DFT results

orthorhombic CdCu₂SiS₄ (Pmn2₁), at 2.5 GPa by HSE12 -> calculated minimum direct band gap 2.885 eV, median optical excitation energy 7.442 eV; vs observed: CdCu2SiS4 (orthorhombic, Pmn21) at ambient pressure: band gap = 2.45 eV
Ni3Fe (Pmmn), -1% biaxial strain in the (001) plane by PBEsol+DMFT -> largest long-lived d-shell local moment in the paramagnetic state 2.392 Bohr magnetons, largest instantaneous d-shell magnetic moment 2.669 Bohr magnetons
tetragonal KAgC₂ (potassium silver carbide) (P4₂/mmc) by DFT-LDA (remark: doubtful: it relaxed to a cell whose proportions differ from the given one's by over 8%) -> heat of formation 0.52 eV/atom
Ta3W3Mo2 (Immm) by PET-OMat-S (machine-learned potential) -> bulk modulus B_0 243 GPa
tetragonal La₃Cu₂O₇ (lanthanum copper oxide) (I4/mmm) by r2SCAN meta-GGA -> density ρ 7.223 g/cm^3, nearest-neighbor distance averaged over all atoms 2.115 Å, lattice parameter a 3.844 Å, c-axis lattice parameter 20.41 Å, average Cu-site bond length (6 nearest neighbors) 1.981 Å
monoclinic Bi₂PbTe₂Se₂ (P2/m), +3% axial strain along [100] at fixed cross-section by r2SCAN+rVV10 -> effective mass of electrons 0.22 m_0
monoclinic Ti₃V₂N₄ (titanium vanadium nitride) (C2/m), at 12 GPa by HSE06 hybrid DFT -> calculated band gap E_g 0.00 eV
cubic Cr₇Ge (chromium germanide) (Pm-3) by r2SCAN meta-GGA -> near-Fermi-level density of states (DOS, window half-width ≈ 0.2 eV) 0.755 states/eV per atom